DFT results

Ga2BiSe4 (gallium bismuth selenide) (No. 126), v_Ga (q = 0) defect (site 1 of 2), 28-atom cell / optB86b-vdW (remark: doubtful: the moment doesn't fit the electron count, so bands are partly filled on this k-mesh) / net magnetic moment of the simulation cell (spin only) 0.705 μ_B / largest on-site spin moment 0.053 μ_B
sodium manganese dioxide (No. 13), Pb_Na defect, 1 in 8 / r2SCAN+rVV10 (remark: doubtful: the moment doesn't fit the electron count, so bands are partly filled on this k-mesh) / net magnetic moment of the simulation cell (spin only) 0.556 μ_B / largest on-site spin moment 3.961 μ_B
wurtzite aluminum nitride (No. 186), C_N defect, under -0.5% of biaxial strain in the (0001) plane, 12.5% C / DFT-PBEsol (remark: doubtful) / net magnetic moment of the simulation cell (spin only) 1 μ_B
Rb2KAlF6 (Fm-3m), Hg substituting for K, 1 in 4 / DFT (LDA) / net magnetic moment of the simulation cell (spin only) 1 μ_B / largest on-site spin moment 0.481 μ_B
CsKMnH6 (F-43m), neutral H vacancy, 36-atom cell / DFT-PBEsol / net magnetic moment of the simulation cell (spin only) 13 μ_B / largest on-site spin moment 3.499 μ_B
zirconium(IV) chloride (No. 13), v_Cl (q = 0) defect (2-fold site), 30-atom cell / PBE+D3(BJ) / net magnetic moment of the simulation cell (spin only) 1 μ_B / largest on-site spin moment 0.358 μ_B
Ga2Al3P4As (No. 8), Ga_P (q = 0) defect (site 3 of 4), 30-atom cell / DFT-r2SCAN (remark: doubtful: the moment doesn't fit the electron count, so bands are partly filled on this k-mesh) / net magnetic moment of the simulation cell (spin only) 1.745 μ_B / largest on-site spin moment 0.256 μ_B
TiSi2O6 (C222), Ta substituting for Ti, 1 in 4 / PBE+U / net magnetic moment of the simulation cell (spin only) 1 μ_B / largest on-site spin moment 0.803 μ_B